First-principles data

| crystal | case | method | remark | result |
|---|---|---|---|---|
| Al(acac)Cl adsorbed on Al-terminated NiAl(100) | acac: acetylacetonate | rev-vdW-DF2 | - | net adsorbate charge (Bader partitioning of the electron density) -2.41 e; adsorption-induced work function change at a coverage of one adsorbate per 1.0 nm² 0.07 eV; highest harmonic vibrational frequency of the adsorbate 3039 cm⁻¹ |
| TiCl4 adsorbate on Al-terminated Al3Ti(110) bearing 10.0 Cl atoms nm⁻² | periodic surface cell of 1.4 square nanometres | rev-vdW-DF2 | the surface itself rearranges; an adsorbed state may be short-lived; the layer has a lower arrangement that the search missed; may include a further rebuilding of the surface | net adsorbate charge (Bader partitioning of the electron density) -0.01 e; change in surface work function after adsorption 0.07 eV; highest harmonic vibrational frequency of the adsorbate 484 cm⁻¹ |
| SiH2CH3 coadsorbed with a pre-existing C6H6 adlayer (1.7 per nm²) on Si-terminated C54-TiSi2(111) | periodic surface cell of 1.82 square nanometres | rev-vdW-DF2 | - | net adsorbate charge (Bader partitioning of the electron density) -0.08 e; change in surface work function after adsorption -0.08 eV; highest harmonic vibrational frequency of the adsorbate 3023 cm⁻¹ |
| Zn(C2H5)2(ads) on Mo(110) precovered with cyclopentadienyl (Cp) groups at 2.3 per nm² | periodic surface cell of 1.75 square nanometres | rev-vdW-DF2 | - | net adsorbate charge (Bader partitioning of the electron density) -0.49 e; change in surface work function after adsorption 0.27 eV; highest harmonic vibrational frequency of the adsorbate 2985 cm⁻¹ |
| HF on the (0001) surface of ruthenium precovered with 11.8 fluorine atoms per nm² | periodic surface cell of 1.02 square nanometres | rev-vdW-DF2 | an adsorbed state may be short-lived | net adsorbate charge (Bader partitioning of the electron density) 0.07 e; change in surface work function after adsorption 0.12 eV; highest harmonic vibrational frequency of the adsorbate 1724 cm⁻¹ |
| O3 adsorbed on Rh(111) precovered with 1.9 (MeCp) per nm² | 1.57 nm² cell | rev-vdW-DF2 | an adsorbed state may be short-lived; it may split as it lands | net adsorbate charge (Bader partitioning of the electron density) -0.93 e; change in surface work function after adsorption 0.26 eV; highest harmonic vibrational frequency of the adsorbate 753 cm⁻¹ |
| MoO2Cl2 adsorbed on a fluorinated MgO(111) surface with 13.1 F per nm² in bridging sites | adsorbed without dissociation, 1.09/nm² | r2SCAN+rVV10 | - | Bader net charge on the adsorbed molecule or its fragments 0.02 e; ΔE_vac on adsorption 0.21 eV |
| adsorbed CH3CH2CH on the Al-terminated ZrAl3(110) slab in the D0₂₃ structure | - | rev-vdW-DF2 | - | net adsorbate charge (Bader partitioning of the electron density) -1.39 e; adsorption-induced work function change at a coverage of one adsorbate per 1.47 nm² 0.05 eV; highest harmonic vibrational frequency of the adsorbate 2993 cm⁻¹ |
| CH3NC(CH2)NCH2 on the Al/Cu-terminated η2-CuAl(001) surface, with a the longest and b the shortest cell axis | - | rev-vdW-DF2 | - | net adsorbate charge (Bader partitioning of the electron density) -2.01 e; adsorption-induced work function change at a coverage of one adsorbate per 1.23 nm² -0.02 eV; highest harmonic vibrational frequency of the adsorbate 3110 cm⁻¹ |
| TaCl5 on the wurtzite ZnO (10-10) surface, bare | adsorbed without dissociation, 0.75/nm² | r2SCAN+rVV10 | at best metastable, as a reacted form is lower in r2SCAN+rVV10; a bond of the surface opens | Bader net charge on the adsorbed molecule or its fragments -0.17 e; ΔE_vac on adsorption 0.86 eV |
| AlI3 adsorbed on Al/Co-terminated CoAl(110) precovered with 6.6 Cl per nm² | 0.91 nm² cell | rev-vdW-DF2 | the layer rearranges into a higher form than its reference, and a lower one may exist | net adsorbate charge (Bader partitioning of the electron density) 0.63 e; change in surface work function after adsorption 0.32 eV; highest harmonic vibrational frequency of the adsorbate 346 cm⁻¹ |
| NH adsorbate on Si-terminated CoSi2(111) bearing 9.9 N atoms nm⁻² | periodic surface cell of 1.12 square nanometres | rev-vdW-DF2 | the surface itself rearranges; the layer rearranges into a higher form than its reference, and a lower one may exist; may include a further rebuilding of the surface | net adsorbate charge (Bader partitioning of the electron density) -1.41 e; change in surface work function after adsorption -0.45 eV; highest harmonic vibrational frequency of the adsorbate 3391 cm⁻¹ |
| Al(CH3)2Cl on iodine-covered, Al-terminated θ-CuAl2(001) (I coverage 6.8 nm⁻²) | periodic surface cell of 1.46 square nanometres | rev-vdW-DF2 | - | net adsorbate charge (Bader partitioning of the electron density) -0.04 e; change in surface work function after adsorption 0.31 eV; highest harmonic vibrational frequency of the adsorbate 3014 cm⁻¹ |
| MoO2Br on Si-precovered (20.7 nm⁻²), Si-terminated Mo3Si(110) | periodic surface cell of 1.35 square nanometres | rev-vdW-DF2 | the surface itself rearranges; the layer rearranges into a lower form than its reference; an adsorbed state may be short-lived; the layer is metastable | net adsorbate charge (Bader partitioning of the electron density) -1.82 e; change in surface work function after adsorption 0.44 eV; highest harmonic vibrational frequency of the adsorbate 612 cm⁻¹ |
| SiH2Cl on Si-terminated tetragonal WSi2(112) with 9.6 CO nm⁻² preadsorbed | periodic surface cell of 1.24 square nanometres | rev-vdW-DF2 | the surface itself rearranges; the layer rearranges into a lower form than its reference; the layer has a lower arrangement that the search missed; the search may have missed a lower arrangement of the layer; may include a further rebuilding of the surface; the layer is metastable | net adsorbate charge (Bader partitioning of the electron density) 0.12 e; change in surface work function after adsorption 0.24 eV; highest harmonic vibrational frequency of the adsorbate 2202 cm⁻¹ |
| SiH2Cl2 adsorbed on a bare TaC(100) slab | adsorbed without dissociation, 0.78/nm² | r2SCAN+rVV10 | at best metastable, as a reacted form is lower in r2SCAN+rVV10 | Bader net charge on the adsorbed molecule or its fragments 0.01 e; Φ(with adsorbate) − Φ(without adsorbate) 0.20 eV |
| N2 adsorbed on hydroxylated β-Ga2O3(010) with 5.8 terminal OH and 5.8 bridging OH per nm² | adsorbed without dissociation, 0.73/nm² | r2SCAN+rVV10 | - | Bader net charge on the adsorbed molecule or its fragments -0.01 e; ΔE_vac on adsorption -0.02 eV |
| SiHI2 adsorbate on Si-terminated NiSi2(111) bearing 8.7 Cl atoms nm⁻² | periodic surface cell of 1.15 square nanometres | rev-vdW-DF2 | the surface itself rearranges; an adsorbed state may be short-lived | net adsorbate charge (Bader partitioning of the electron density) 0.08 e; change in surface work function after adsorption -0.03 eV; highest harmonic vibrational frequency of the adsorbate 2162 cm⁻¹ |
| H2 adsorbed on bare Al(111) | coverage 0.91 per nm², intact | r2SCAN+rVV10 | some Bader basins are ill defined | Bader net charge on the adsorbed molecule or its fragments -0.01 e |
| CF3C(O)O adsorbed on Ir(111) precovered with 5.8 O per nm² | 1.03 nm² cell | rev-vdW-DF2 | - | net adsorbate charge (Bader partitioning of the electron density) -0.49 e; change in surface work function after adsorption 0.14 eV; highest harmonic vibrational frequency of the adsorbate 1529 cm⁻¹ |
| SiH2CH3 adsorbed on Ni-terminated δ-Ni2Si(100) (axes b < a < c) precovered with 2.9 PF3 per nm² | 1.05 nm² cell | rev-vdW-DF2 | the layer rearranges into a higher form than its reference, and a lower one may exist | net adsorbate charge (Bader partitioning of the electron density) 0.22 e; change in surface work function after adsorption -0.27 eV; highest harmonic vibrational frequency of the adsorbate 3030 cm⁻¹ |
| C2H4 adsorbed on bare θ-TaN(0001), ending in Ta | adsorbed without dissociation, 1.12/nm² | r2SCAN+rVV10 | the surface is metastable, as it has a lower form | Bader net charge on the adsorbed molecule or its fragments -1.05 e; Φ(with adsorbate) − Φ(without adsorbate) -0.67 eV |
| C2H4 adsorbed on a bare In0.5Ga0.5As(110) slab | adsorbed without dissociation, 0.69/nm² | r2SCAN+rVV10 | the alloy is an ordered stand-in | Bader net charge on the adsorbed molecule or its fragments 0.04 e; ΔE_vac on adsorption -0.31 eV |
| NiCl adsorbed on Ni/Si-terminated NiSi(111) precovered with 5.2 I per nm² | 1.16 nm² cell | rev-vdW-DF2 | the layer rearranges into a higher form than its reference, and a lower one may exist | net adsorbate charge (Bader partitioning of the electron density) -0.73 e; change in surface work function after adsorption -0.07 eV; highest harmonic vibrational frequency of the adsorbate 281 cm⁻¹ |
| Ta(CH3C(CH2)(CH3)N) adsorbed on Si-terminated TaSi2(10-12) precovered with 15.7 Si per nm² | periodic surface cell of 1.53 square nanometres | rev-vdW-DF2 | the surface itself rearranges; the layer has a lower arrangement that the search missed; the layer is metastable | net adsorbate charge (Bader partitioning of the electron density) 0.06 e; change in surface work function after adsorption -0.35 eV; highest harmonic vibrational frequency of the adsorbate 3021 cm⁻¹ |
| ZrCp(NMe2)3 adsorbed on fluorinated monoclinic ZrO2(-111), with 18.0 F per nm² | adsorbed without dissociation, 0.75/nm² | r2SCAN+rVV10 | the surface is metastable, as it has a lower form; a bond of the surface opens | Bader net charge on the adsorbed molecule or its fragments 0.27 e; ΔE_vac on adsorption -1.55 eV |
| EtSH adsorbed on Pt(111), with a quarter layer of O in fcc hollows (2×2) | coverage 0.94 per nm², intact | r2SCAN+rVV10 | - | Bader net charge on the adsorbed molecule or its fragments 0.35 e; Φ(with adsorbate) − Φ(without adsorbate) -1.16 eV |
| MoBr* on tetragonal MoSi2(110) (Mo/Si termination) | - | rev-vdW-DF2 | - | net adsorbate charge (Bader partitioning of the electron density) -0.14 e; adsorption-induced work function change at a coverage of one adsorbate per 1.25 nm² 0.63 eV; highest harmonic vibrational frequency of the adsorbate 305 cm⁻¹ |
| O2 adsorbed on bare Au(111) | coverage 0.86 per nm², intact | r2SCAN+rVV10 | the real surface's reconstruction is left out | Bader net charge on the adsorbed molecule or its fragments -0.03 e; Φ(with adsorbate) − Φ(without adsorbate) -0.05 eV; absolute net spin population of the adsorbate from Hirshfeld analysis 1.96 μB |
| O2 at the mono-H-terminated Ge(110) surface, one H per topmost Ge | adsorbed without dissociation, 0.74/nm² | r2SCAN+rVV10 | at best metastable, as a reacted form is lower in r2SCAN+rVV10 | Bader net charge on the adsorbed molecule or its fragments -0.02 e; ΔE_vac on adsorption 0.00 eV; absolute net spin population of the adsorbate from Hirshfeld analysis 1.98 μB |
| Hf(NH2)Cp adsorbed on Hf/N-terminated HfN(100) | - | rev-vdW-DF2 | - | net adsorbate charge (Bader partitioning of the electron density) -0.13 e; adsorption-induced work function change at a coverage of one adsorbate per 1.03 nm² 0.01 eV; highest harmonic vibrational frequency of the adsorbate 3404 cm⁻¹ |
| ZrCl4 adsorbed on a bare GaP(110) slab | adsorbed without dissociation, 0.80/nm² | r2SCAN+rVV10 | - | Bader net charge on the adsorbed molecule or its fragments -0.10 e; ΔE_vac on adsorption 0.42 eV |